Calculated properties

1. Cl₃F₃GaTl [P1, #1]: DFT (PBEsol) transverse speed of sound in a polycrystal 1.827 km/s, elastic Debye temperature 225.2 K
2. Br₃ClK₂O₂Os [Fmm2, #42]: MACE-MPA-0+D3(BJ) (machine-learned potential) formation energy -1.39 eV/atom
3. full-Heusler Co₂GeMn, at 2.5 GPa: HISS density of states within about 0.2 eV of the Fermi level 0.432 states/eV per atom, spin polarisation near the Fermi level -54.03 %, largest spin moment on one atom 4.141 μB; vs experiment: Co2GeMn (L21, Fm-3m) at ambient pressure: ordered moment 3.6 μB (for Mn)
4. NiPt3 [Pmmm], on the lattice of NiCu3: DFT (PBEsol) lowest optical phonon at the zone centre (negative if imaginary) 119.6 cm⁻¹
5. CHf₃N₃Ta [Pmmm, #47]: DFT (LDA) density of states within about 0.2 eV of the Fermi level 0.292 states/eV per atom
6. Hf₂InV [P4/mmm, #123]: PET-OMat-S (machine-learned potential) elastic constant C44 70.22 GPa, Poisson's ratio (Hill average) 0.314, longitudinal speed of sound in a polycrystal 3.886 km/s, transverse speed of sound in a polycrystal 2.025 km/s, elastic Debye temperature 248.5 K
7. C₄Si₃Ti [Pmm2, #25], +0.5% (001) biaxial strain: DFT (PBEsol) lowest optical phonon at the zone centre (negative if imaginary) 192.3 cm⁻¹, mean electronic relative permittivity 10.28, long-wavelength refractive index (mean over directions) 3.206
8. LiSe₂Y [I4₁/amd, #141]: hybrid DFT (HSE06) computed band gap 2.43 eV